First-principles data

| crystal | theory | interfacial energy γ [J/m2] |
|---|---|---|
| NbSi₂ contact on GaP(001) | r²SCAN | 1.42 |
| Hf₅Ge₃ contact on Ge(111) | r²SCAN | 0.939 |
| ZrSi contact on GaAs(001) | r²SCAN | 0.611 |
| La on InGaP2(001) | r²SCAN | -4.22 |
| YAs on ZnTe(110) | r²SCAN | 0.256 |
| Zr on ZnTe(110) | r²SCAN | -0.155 |
| Ca on GaAs(110) | r²SCAN | -2.83 |
| Ba on Si(111) | r²SCAN | -0.302 |